amorphous Ge22P15Se32S31; r²SCAN with HSE06's shift (remark: a learned potential made the glass); n(1550 nm) 2.350
amorphous Al62Y38 oxide; r²SCAN (remark: a learned potential made the glass); static relative permittivity 14.0
amorphous Fe59B27Si14; r²SCAN (remark: a learned potential made the glass); material density 6.639 g/cm^3; mean coordination 11.6; bond length averaged over all bonds 2.415 Å; per-atom formation energy -0.0474 eV per atom
amorphous Zn69In13Sn11Ga7 oxide; r²SCAN (remark: a learned potential made the glass); static relative permittivity 14.3
amorphous As22Si21Te57; r²SCAN with HSE06's shift (remark: a learned potential made the glass; this method failed a lab check: Tauc gap, between like materials); theoretical Tauc gap 0.991 eV
non-crystalline Si0.7B0.3Ox; r²SCAN with HSE06's shift (remark: a learned potential made the glass); theoretical Tauc gap 8.36 eV; n(633 nm) 1.463
non-crystalline Si–Se–S (25 at.% Si, 61 at.% Se and 14 at.% S); r²SCAN with HSE06's shift (remark: a learned potential made the glass; this method failed a lab check: Tauc gap, between like materials); theoretical Tauc gap 2.17 eV
non-crystalline Ge–Sb–Se–S (48 at.% Ge, 17 at.% Sb, 27 at.% Se and 8 at.% S); r²SCAN with HSE06's shift (remark: a learned potential made the glass); n(1550 nm) 4.334
non-crystalline Hf0.75Mg0.25Ox; r²SCAN with HSE06's shift (remark: a learned potential made the glass); theoretical Tauc gap 5.58 eV; n(633 nm) 2.024
amorphous Ta60Ba40 oxide; r²SCAN with HSE06's shift (remark: a learned potential made the glass); theoretical Tauc gap 5.09 eV; n(633 nm) 1.919
non-crystalline Si-Mg-O-N (cation ratio Si:Mg = 74:26, N/(N+O) = 0.32); a learned potential; mass density ρm 2.658 g/cm^3; atomic density 79.80 atoms/nm³; cation coordination number (average) 4.173
non-crystalline Al0.46Hf0.21Ti0.18Mg0.15Ox; r²SCAN with HSE06's shift (remark: a learned potential made the glass); theoretical Tauc gap 4.52 eV; n(633 nm) 1.941
non-crystalline SiYSrOx (Si:Y:Sr = 76:13:11); r²SCAN (remark: a learned potential made the glass); static relative permittivity 6.38
non-crystalline silicon-carbon-nitrogen (40 at.% Si, 5 at.% C and 55 at.% N, 2.630 g/cc); r²SCAN (remark: a learned potential made the glass); static relative permittivity 8.13
non-crystalline Ge–Si–Te (29 at.% Ge, 19 at.% Si and 52 at.% Te); r²SCAN (remark: a learned potential made the glass); static relative permittivity 20.9
amorphous Ge28Ga19Se53; r²SCAN with HSE06's shift (remark: a learned potential made the glass; this method failed a lab check: Tauc gap, between like materials); theoretical Tauc gap 1.13 eV